{"formula": "ZrHfO4", "sg": "Pc, no. 7", "case": "F_{O}–H_{i} complex, polar orthorhombic phase, Hf and Zr in alternate (001) planes, charge +1, spin 1/2, on the O site with 1 Hf and 2 Zr at a mean 2.11 Å, about C1 symmetry, nucleus: Zr with 7 O at 2.07 to 2.21 Å, 3.34 Å from the atom with the most spin", "xc": "HSE06", "remark": "hardly checked against measurements for such a metal; this charge is never the stable one; much of the isotropic part may be the PAW potential's error; the isotropic part is numerically unsure by about 3 MHz; the orbital term is left out, and may be large; the isotropic part lacks core polarization", "zirconium-91 principal hyperfine coupling (smallest in magnitude) [MHz]": 11.0, "⁹¹Zr principal hyperfine coupling constant of intermediate magnitude [MHz]": 17.1, "A(⁹¹Zr) principal value (largest in magnitude) [MHz]": 20.3}
{"formula": "m-ZrO2", "case": "N_{i}, charge 0, spin 1/2, about C1 symmetry, nucleus: Zr with 7 O at 2.05 to 2.35 Å and 1 N at 2.74 Å, 2.74 Å from the atom with the most spin", "xc": "HSE06", "remark": "this charge is never the stable one; the isotropic part is numerically unsure by about 3 MHz; the isotropic part lacks core polarization", "zirconium-91 principal hyperfine coupling (smallest in magnitude) [MHz]": 5.34, "⁹¹Zr principal hyperfine coupling constant of intermediate magnitude [MHz]": 6.83, "A(⁹¹Zr) principal value (largest in magnitude) [MHz]": 7.92}